Simulation summary

amorphous GaZnO_x (Ga/Zn = 5/1), O atom (bonded to 2 Ga and 1 Zn; 3.80 Å from the defect) at an O vacancy with one H 2.4 Å away (charge -1; as H on metal; the missing O was bonded to 2 Ga and 1 Zn; the metals nearest to the vacant site are Ga at 1.5 Å, Zn at 1.7 Å, Ga at 2.1 Å, Ga at 2.6 Å and Ga at 2.9 Å)
functional: DFT (r2SCAN)
remark: not checked against measurements; a learned potential made the glass; metals trap two of the electrons; without the cell's charged background, about 0.2 eV higher per unit of positive charge; with the core hole its sign may differ
O 1s XPS binding energy shift (initial-state approximation) referenced to the mean of all O sites in the defect-free film: -0.26 eV
O 1s BE shift (initial state only, same atom, defective minus pristine): -0.10 eV

PtSSe over PtSe2 (S, Pt and Se planes from the bottom up) at the AbC AcB/AbC BaC midpoint stacking, atomic planes listed from the bottom, A/B/C for anions, layers strained to share one in-plane unit cell
functional: optB86b-vdW
remark: not checked against measurements
electrostatic potential jump from the vacuum below to the vacuum above: 472.6 mV

interstitial nitrogen at the coincidence-lattice interface between Si-terminated CoSi2(111) and Si-terminated 3C-SiC(111), 1.10 nm² of interface per solute atom, surface cell ratio 9:13, relative rotation 13.9°, residual SiC strain 1.5% / 1.5%
functional: RPBE
remark: the same calculation in r2SCAN missed its lab check; an idealized interface, with no sites tried inside the SiC
solute-induced change in the work of separation per solute atom in the Rice-Wang model, solute on the CoSi2 side after fracture (negative = embrittling): 0.41 eV

carbon on the oxygen site near the interface of a-HfO2 on a-InGa3Zn2O8, 0.1 Å deep in a-HfO2, measured from interface 1
functional: TASK
remark: one site in one model; a metastable level in HSE06; the same calculation in HSE06 missed its lab check
E(-1/-2) − EV, with EV of amorphous InGa3Zn2O8: 2.26 eV

CH3CCHC(CH3)O* → CH3C(O)CHCCH2* + H*, Al/Cu-terminated η2-CuAl(001), axes b < c < a
functional: rev-vdW-DF2
stretched C-H bond length in the TS geometry (bond breaking): 1.57 Å
imaginary frequency of the transition state (magnitude, rigid slab): 787 cm^-1
net QTAIM charge on the adsorbate in the transition state: -2.12 e
ZPE correction to the forward barrier: -0.15 eV

gaseous In(MeCp)Me, name: methyl(methylcyclopentadienyl)indium
functional: G0W0@ωB97X-D3(BJ)//ωB97X-D3(BJ)
remark: not checked against measurements
ionization energy of occupied level 13, counted from the highest, degenerate levels grouped: 14.5 eV
ionization energy of occupied level 14, counted from the highest, degenerate levels grouped: 16.4 eV
ionization energy of occupied level 15, counted from the highest, degenerate levels grouped: 17.3 eV
ionization energy of occupied level 16, counted from the highest, degenerate levels grouped: 17.7 eV
ionization energy of occupied level 17, counted from the highest, degenerate levels grouped: 21.0 eV
ionization energy of occupied level 18, counted from the highest, degenerate levels grouped: 21.3 eV

amorphous SiO2 with 4.1 F per nm², etch step (*O)3SiF + HF(g) + HF(g) → (*O)2SiF2 + *OH + HF(g) (HF breaking the Si-O back bond, with a second HF as the proton's relay), at the Si that starts bonded to F at 1.56, O at 1.61, O at 1.62 and O at 1.64 Å, whose 1.64 Å bond breaks, 1.45 nm² cell
functional: r2SCAN+rVV10
remark: one patch of a glass that a learned potential made; one site of one small amorphous model; the surface is metastable, as it has a lower form
Δμz per cell (TS − initial surface, z pointing out of the surface): -0.14 e Å
post-reaction outward dipole of the simulation cell minus that of the pre-reaction surface (any gas-phase product excluded): -0.02 e Å

RhSi in Pnma, #62, interstitial chlorine (Cl_i) diffusion, parallel to [010], the direction of highest diffusivity, in Cl2 gas at 1 bar, treated as a dilute solid solution with no compound phases, at equilibrium Cl replaces one Si and pushes it off its site
functional: r2SCAN+rVV10 + harmonic transition-state theory on rescaled r2SCAN geometries and vibrations
remark: not checked against measurements; the small cell strains the saddle, raising its energy; one hop wasn't confirmed by a DFT saddle, so a barrier may be higher
base-10 logarithm of the permeability in atoms per meter per second at 100 °C: -65.3
base-10 logarithm of the permeability in atoms per meter per second at 400 °C: -28.3
base-10 logarithm of the permeability in atoms per meter per second at 800 °C: -11.1

single Hf adatom at a square-microfacet (A-type) step on the Co(0001) surface
functional: transition-state theory on RPBE
remark: the same calculation in r2SCAN+rVV10 missed its lab check on barriers; only a scale, as the barrier is under 3 kT
single-path rate of terrace migration by hopping at 400 °C: 8.4e+10 s⁻¹

H-passivated Ge(100)-(2×1), each dimer atom bonded to one H, reaction Ge-H* + AlMe2(OiPr) → Ge-Me* + AlHMe(OiPr) (ligand's swap with surface hydrogen), 1.28 nm² supercell
functional: rev-vdW-DF2//r2SCAN+rVV10
remark: not checked against measurements
adsorption energy of the reactant before it reacts (negative values mean binding): -0.54 eV
overall reaction energy, from separated reactants to separated products: 0.09 eV
energy of the adsorbed products relative to the separated reactants, before desorption: -0.32 eV
E_des (product): 0.41 eV

Al2Au in Fm-3m, #225, iridium diffusing by the vacancy mechanism, substitutional on the Al site, paired with an Al vacancy, chemical potentials limited by the elemental phases or spontaneous vacancy formation, competing compounds neglected
functional: DFT (r2SCAN)
remark: this method missed its lab check; diffusion in real samples may be far faster
Au-rich activation energy for diffusion via equilibrium vacancies: 1.88 eV
Al-rich activation energy for diffusion via equilibrium vacancies: 2.60 eV

bare α-MoO3(010), ligand transfer O* + SOF2 → O-SOF* + F*, which hands F to a top Mo atom (originally bonded to 6 O), 1.29 nm² cell
functional: r2SCAN+rVV10
remark: the slab may be too thin
length of the newly formed F-Mo bond in the product: 1.90 Å
length of the newly formed S-O bond in the product: 1.65 Å

amorphous InGaO_x (In/Ga = 1/2), In atom (bonded to 5 O at 2.07 to 2.33 Å), defect-free, melt-quenched sample 3
functional: DFT (r2SCAN)
remark: such values missed their lab check, which had only other elements; a learned potential made the glass
C_Q(¹¹⁵In): 272 MHz
EFG tensor asymmetry: 0.74

gas-phase reaction Rh(Me-amd)(CO)2 + O → Rh(CH3NC(CH3)NCH2)(CO)2 + OH, Me-amd: N,N'-dimethylacetamidinate
functional: r2SCAN-D4//ωB97X-D3(BJ)
remark: the same calculation in ωB97M-V missed its lab check on activation energies; the saddle lies below the separated products
transition-state enthalpy relative to the separated reactants at 298 K for the triplet pathway: -104.6 kJ/mol

a-In–Ga–Zn–O with cation ratio In:Ga:Zn = 1:3:2, Zn atom (bonded to 4 O; 3.89 Å from the defect) at an O vacancy with one H 2.1 Å away (charge -1; as H on metal; the missing O was bonded to 1 In, 1 Ga and 1 Zn; the metals nearest to the vacant site are Zn at 1.5 Å, Ga at 1.6 Å, In at 2.4 Å, Ga at 3.1 Å and Zn at 3.3 Å)
functional: LAK on r2SCAN geometries
remark: such values missed their lab check; a learned potential made the glass; the structure isn't a minimum in HSE06; metals trap two of the electrons, and in HSE06 such forms are almost never as stable as charge +1
C_Q (e²qQ/h) of ⁶⁷Zn: 20.5 MHz

amorphous Ga-Zn oxide (Ga:Zn = 1:2), O atom (neighbours Ga at 1.91 Å (which has 4 O), Zn at 2.00 Å (4 O), Zn at 2.00 Å (4 O), Zn at 2.04 Å (4 O)), defect-free, quenched sample 5, 1 eV broadening, energy scale calibrated to ZnO's measured peak
functional: LAK with a full core hole on r2SCAN geometries
remark: such values missed their lab check; a learned potential made the glass
photon energy at which the O K-edge absorption cross section first reaches 0.25 Mb: 532.52 eV
normalized first moment of the O K-edge XAS spectrum over 528–548 eV: 538.69 eV
O K-edge XAS peak position (1st of 2 peaks): 534.3 eV
hν at the 2nd of 2 O K-edge absorption maxima: 536.8 eV

isolated F adatom on Hf(0001)
functional: r2SCAN+rVV10
remark: this method missed its lab check on barriers; the program warned about an electronic state; the slab's magnetism may be an artefact
minimum activation energy for surface diffusion by hopping: 0.479 eV

amorphous InZnO_x (In/Zn = 1/2), O atom (bonded to 1 In and 3 Zn; 3.40 Å from the defect) at interstitial H (charge +1; as a hydroxyl; nearest metals Zn at 2.4 Å, Zn at 2.4 Å, Zn at 2.5 Å, Zn at 2.6 Å and In at 2.8 Å)
functional: DFT (r2SCAN)
remark: such values missed their lab check; a learned potential made the glass
C_Q(¹⁷O): 1.45 MHz
EFG tensor asymmetry: 0.83

single Sb adatom at a close-packed step on vicinal Al(100)
functional: transition-state theory on PBEsol with r2SCAN+rVV10's prefactor
remark: the same calculation in r2SCAN+rVV10 missed its lab check on barriers
hop frequency per pathway along the bottom of the step at 25 °C: 740000 s⁻¹
hop frequency per pathway along the bottom of the step at 100 °C: 1.5e+07 s⁻¹
hop frequency per pathway along the bottom of the step at 250 °C: 4.5e+08 s⁻¹
hop frequency per pathway along the bottom of the step at 400 °C: 3e+09 s⁻¹

a 4-atom Zn cluster on bare GaAs(110), lowest form found, unreacted with the surface
functional: rev-vdW-DF2
remark: the same calculation in r2SCAN+rVV10 missed its lab check; may include a change of the surface itself; a cluster changed between flat and heaped in this method; the flat form isn't level
Eb = [n E_adatom/slab − E_cluster/slab − (n − 1) E_slab]/n: 0.00 eV
binding energy of one atom to the rest of the adsorbed cluster, relative to an isolated adatom (positive if bound): -0.03 eV
E/atom above the bulk metal: 0.43 eV
cohesive energy per atom of the adsorbed cluster, including its bonding to the surface, vs. free atoms (positive = bound): 0.68 eV
fragmentation energy into adsorbed clusters of 2 and 2 atoms: 0.20 eV

the reaction AlH(CH3)2* → AlH(CH3)* + CH3* on Al-terminated NiAl(100)
functional: rev-vdW-DF2
remark: the saddle has no imaginary mode on a rigid slab
stretched Al-C bond length in the TS geometry (bond breaking): 2.36 Å
net QTAIM charge on the adsorbate in the transition state: -0.99 e
ZPE correction to the forward barrier: -0.01 eV

amorphous InGaZnO4 of low density (5.53 g/cm³), O atom (neighbours Ga at 1.82 Å (which has 4 O), Ga at 1.89 Å (5 O), Zn at 2.01 Å (5 O)), defect-free, quenched sample 6, 1 eV broadening, energy scale calibrated to ZnO's measured peak
functional: r2SCAN with a full core hole
remark: not checked against measurements; a learned potential made the glass
peak photoabsorption cross section in the single-peaked O K-edge spectrum: 1.24 Mb

a Si dangling bond (backed by three Si) near the interface of HfO2 on Si(001), 0.6 Å into the Si from interface 1, the upper (001) face of Si against HfO2, total charge 0, reaction: Si• + HCl → Si-Cl + H
functional: DFT (r2SCAN)
remark: one path at one site in one model; the bonds that change differ from those named; the released atom ends up bonded, not free; not checked against measurements
EIS relative to neutral DB + HCl(g): 1.07 eV
final-state energy, EFS, with the bare neutral dangling bond and HCl in the gas phase as the energy zero: -0.33 eV

PbF2 bulk phase in Fm-3m, etch reaction PbF2(s) + HI(g) → PbFI(g) + HF(g)
functional: r2SCAN+rVV10
energy of the overall reaction per atom removed: 1.92 eV

the reaction 1/7 Mo5Si3(s) + SiH4(g) → 5/7 MoSi2(s) + 2 H2(g)
functional: optB88-vdW//rev-vdW-DF2
remark: not checked against measurements
E_elec(products) − E_elec(reactants): -0.55 eV
reaction free energy at 200 °C with each gas at 1 bar: -1.04 eV
reaction free energy at 300 °C with each gas at 1 bar: -1.13 eV
reaction free energy at 400 °C with each gas at 1 bar: -1.22 eV

ZrSi2 in Cmcm, #63, interstitial chlorine atom, energetically most favorable site, Cl dislodges Si and takes its place, 2 Zr and 7 Si around Cl, host Si moved off regular sites
functional: DFT (r2SCAN)
remark: rough, from a coarse k-mesh
V_rel: 23.5 Å³

additional titanium atom in the amorphous HfAl2O5 matrix, charge state q = 0, lowest-energy site per supercell, averaged over supercells
functional: r2SCAN+rVV10 on r2SCAN geometries
remark: not checked against measurements; a learned potential made the glass; an electronic state is unsure; the glass settled further in some cells
insertion energy relative to bulk Ti: 1.05 eV
solution energy relative to an isolated Ti atom: -3.82 eV

C-for-O substitution with extra H near the interface of a-SiO2 capping a-InGaZnO4 (model 2), 3.4 Å deep in a-InGaZnO4, measured from interface 2
functional: DFT (r2SCAN)
remark: one site in one model; shallow levels aren't counted; the passivant doesn't stay bonded at the defect; includes a wider rearrangement of the stack
lowest-formation-energy charge state across the whole amorphous InGaZnO4 band gap: 7 e

reaction of GeH3-OH with HF in water that breaks the Ge-O bond, microsolvated by 3 extra waters, 1 mol/L etchant, associative route
functional: DLPNO-CCSD(T)/CBS//B3LYP-D4 plus ωB97M-V/SMD solvation
remark: this method missed its lab check
Gibbs energy ΔG of the post-reactive complex relative to the reactants at infinite separation (25 °C): 12.9 kJ/mol

Hf(NH3)Cl2(a) → Hf(NH3)Cl(a) + Cl(a) on HfN(100)-Hf/N
functional: harmonic transition-state theory on rev-vdW-DF2
remark: this method missed its lab check on barriers
log10(kf/s⁻¹) at 200 °C: 2.6
log10(kf/s⁻¹) at 300 °C: 4.3
log10(kf/s⁻¹) at 400 °C: 5.5

reactant complex of the gas-phase protolysis Pt(CH3O)(CH3)(cod) + CH3OH → Pt(CH3O)2(cod) + CH4, singlet; cod: 1,5-cyclooctadiene
functional: PW6B95-D3(BJ)//ωB97X-D3(BJ)
remark: not checked against measurements
298 K enthalpy referenced to the isolated reactants: -38.9 kJ/mol

reaction IrO(Cp)* → Ir(Cp)* + O* on Ir(111)
functional: harmonic transition-state theory on RPBE//rev-vdW-DF2
remark: an adsorbate's ring lies on the surface, and has nearly left its metal; the barrier may be far too high, as the path may not begin at the reactant's lowest pose
log10(kf/s⁻¹) at 200 °C: 12.1
log10(kf/s⁻¹) at 300 °C: 12.5
log10(kf/s⁻¹) at 400 °C: 12.8